First-principles data

Task: estimate the DFT-LDA result for Sc₂InTe in #160.
Answer: volume 24 Å³ per atom

Task: estimate the DFT (r2SCAN) result for Mo₂TaW₂N₅ in #156.
Answer: volume 10 Å³ per atom